## Ba3Pd3Zn3GaSi2 (Cm)
rev-vdW-DF2 results
electronic DOS in a window of about ±0.4 eV centered on the Fermi energy: 0.586 states/eV per atom

## rock-salt TaC (Fm-3m)
DFT-LDA results
electronic DOS in a window of about ±0.4 eV centered on the Fermi energy: 0.308 states/eV per atom

## Al$_{2}$HfN$_{2}$ (C2/m, #12)
r²SCAN+D3(BJ) results
electronic DOS in a window of about ±0.4 eV centered on the Fermi energy: 0.280 states/eV per atom

## CaTaO$_{3}$ (P4/mbm, #127)
HISS+SOC results
electronic DOS in a window of about ±0.4 eV centered on the Fermi energy: 0.208 states/eV per atom

## Sr$_{2}$PdPtSn$_{6}$ (Amm2, #38)
r2SCAN meta-GGA results
electronic DOS in a window of about ±0.4 eV centered on the Fermi energy: 0.329 states/eV per atom
max. Γ phonon freq. (computed cell): 193.2 cm⁻¹
ΔH$_{mix}$ relative to SrPdSn$_{3}$ (I4mm) and SrPtSn$_{3}$ (I4mm): 0.876 meV atom⁻¹

## La$_{2}$Co$_{4}$SbAs$_{3}$ (Amm2, #38)
HSE06 hybrid DFT results
remark: doubtful: the cell isn't fully relaxed
electronic DOS in a window of about ±0.4 eV centered on the Fermi energy: 0.331 states/eV per atom
spin polarization P close to the Fermi level: -2.99 %
maximum site-projected spin moment: 1.855 μB
ΔH$_{mix}$ relative to LaCo$_{2}$As$_{2}$ (I4/mmm) and LaCo$_{2}$Sb$_{2}$ (I4/mmm): -5.170 meV atom⁻¹

## Mo3AsP2 (R32)
AM05 results
electronic DOS in a window of about ±0.4 eV centered on the Fermi energy: 0.442 states/eV per atom

## ScCoIr2B2 (Cccm), +1% biaxial strain in the (010) plane
GAM results
electronic DOS in a window of about ±0.4 eV centered on the Fermi energy: 0.497 states/eV per atom
E(ε) − E(0): 3.077 meV atom⁻¹
average in-plane stress (tensile positive): 4.281 GPa

## PdB2O4 (C2/c), constrained to the ZnB2O4 lattice
r²SCAN+rVV10 results
electronic DOS in a window of about ±0.4 eV centered on the Fermi energy: 0.326 states/eV per atom

## W$_{2}$Mo$_{2}$Si$_{7}$Ge (I4mm, #107), under an applied pressure of 3 GPa
HSE06 hybrid DFT results
electronic DOS in a window of about ±0.4 eV centered on the Fermi energy: 0.065 states/eV per atom

## Hf2TiRh9 (P-3m1)
optB86b-vdW results
electronic DOS in a window of about ±0.4 eV centered on the Fermi energy: 0.919 states/eV per atom

## Li2Ni4As3P (Amm2)
DFT (PBEsol) results
electronic DOS in a window of about ±0.4 eV centered on the Fermi energy: 0.553 states/eV per atom
G$_{VRH}$: 22.83 GPa
Hill-averaged Young's modulus: 63.60 GPa
max. Γ phonon freq. (computed cell): 379.7 cm⁻¹
ΔH$_{mix}$ relative to LiNi$_{2}$P$_{2}$ (I4/mmm) and LiNi$_{2}$As$_{2}$ (I4/mmm): 6.079 meV atom⁻¹
isotropic Poisson ratio (VRH): 0.393

## LaCu$_{2}$ZnHg (F222, #22)
r2SCAN meta-GGA results
electronic DOS in a window of about ±0.4 eV centered on the Fermi energy: 0.583 states/eV per atom
max. Γ phonon freq. (computed cell): 211.1 cm⁻¹

## Sr$_{2}$SnGe$_{2}$ (P2/m, #10)
vdW-DF3-opt2 results
electronic DOS in a window of about ±0.4 eV centered on the Fermi energy: 0.393 states/eV per atom

## Sc$_{2}$ZrPdPt$_{2}$ (C2/c, #15), (001) plane strained biaxially by +2%
MS-PBEl results
electronic DOS in a window of about ±0.4 eV centered on the Fermi energy: 0.492 states/eV per atom

## Rh$_{6}$Cu$_{3}$SnSi$_{2}$ (Immm, #71)
optPBE-vdW results
electronic DOS in a window of about ±0.4 eV centered on the Fermi energy: 0.503 states/eV per atom
ΔH$_{mix}$ relative to Rh$_{2}$CuSi (Fm-3m) and Rh$_{2}$CuSn (Fm-3m): 7.698 meV atom⁻¹